Computed values

## Cu5Sn2Te7 [C2]
RPBE results
remark: relaxed again to a volume 9% larger than its try's
energy of adsorption of CO (GGA-RPBE): -0.54 eV
energy of adsorption of COOH (GGA-RPBE): -0.17 eV
RPBE adsorption energy difference (CO minus COOH): -0.38 eV

## MoP2 [Cmc21], (100) surface
RPBE results
energy of adsorption of CO (GGA-RPBE): -1.44 eV